Bi2 Pb1 Po2 S2 (R-3m); optB86b-vdW; net moment 0.00 μB per atom
As1 Ge1 Se1 (R-3m); r2SCAN+rVV10; net moment 0.00 μB per atom
Ba1 O6 P2 (P1); r²SCAN; net moment 0.00 μB per atom
SrPb2Sb2 (P-3m1); r²SCAN; net moment 0.00 μB per atom
BaPt3B2 (P6/mmm); GGA-PBE; net moment 0.00 μB per atom
hexagonal Li₂O₂; optB86b-vdW; net moment 0.00 μB per atom
Be1 Cu2 S4 Si1 (I-4); r²SCAN; net moment 0.00 μB per atom
CaGeP2S6 (P21); r²SCAN; net moment 0.00 μB per atom
Li3Pd4Pb (P4/mmm); r²SCAN; net moment 0.00 μB per atom
B2 Ge1 Mg2 Rh5 (P4/mbm); r²SCAN; net moment 0.00 μB per atom
Ru1 Sc3 (I-42m); r²SCAN; net moment 0.14 μB per atom
I2 Zr1 (Pnma); vdW-DF3-opt2; net moment 0.00 μB per atom
CsCuTeO3 (P21/m); r²SCAN; net moment 0.00 μB per atom
NASICON-type RbZr₂(AsO₄)₃; r²SCAN; net moment 0.00 μB per atom
Ca1 Cd3 In4 (P4/mmm); GGA-PBE; net moment 0.00 μB per atom
Au1 Cl4 In1 (C2/c); r2SCAN+rVV10; net moment 0.00 μB per atom
Cl3 I1 (P-1); r2SCAN+D4; net moment 0.00 μB per atom
Hg1 Na2 O2 (I4/mmm); r2SCAN+rVV10; net moment 0.00 μB per atom
CaCu (Cmcm); r²SCAN; net moment 0.00 μB per atom
Hg2 Tm1 Zn1 (Fm-3m); r²SCAN (remark: 4f moments left out); net moment 0.00 μB per atom
Rh2CuTl2Sn (Cmmm); r²SCAN; net moment 0.00 μB per atom
Au2SnBr6 (Fddd); r2SCAN+rVV10; net moment 0.00 μB per atom
Li2 Mo1 O4 (I-42m); r²SCAN; net moment 0.00 μB per atom
SrMgPd (P4/nmm); GGA-PBEsol; net moment 0.00 μB per atom